First-principles data

HSE06 run on 4H-SiC (P6₃mc), defect pair of a Ti-on-Si substitution and a N-on-C substitution, 4H polytype, charge 0, spin 1/2, on the hexagonal site of C and the quasi-cubic site of Si, about Cs symmetry, nucleus: Si with 4 C at 1.85 to 1.91 Å, 3.22 Å from the atom with the most spin finished: net spin on the atom (in its Voronoi cell) = 0.012 electrons, net s spin on the atom (in its PAW sphere) = 0.004 electrons, net p spin on the atom (in its PAW sphere) = 0.004 electrons, net d spin on the atom (in its PAW sphere) = 0.001 electrons
r2SCAN on HSE06 geometries run on diamond cubic Si (Fd-3m), Ga on Si's site next to Se on Si's site, charge 0, spin 1/2, about C3v symmetry, nucleus: Si with 4 Si at 2.35 to 2.36 Å, 3.72 Å from the atom with the most spin, mean of 6 alike (remark: probably depends on the cell's size) finished: net spin on the atom (in its Voronoi cell) = 0.013 electrons